DFT (PBE) gives CeOSe (F-43m, cubic) an atomic volume of 22 A^3/atom.
revTPSS predicts that CdMgSSe (P3m1) (+1.5% biaxial strain in the (0001) plane) has an atomic volume of 26 A^3/atom.